First-principles data

* HfN3Sc2 (Immm): DFT (r2SCAN) density 7.53 g/cc, decomposition energy ΔEd (compound minus competing phases) -3 meV/atom, cohesive energy per atom 6.96 eV atom⁻¹, D(EF) 0.18 per eV per atom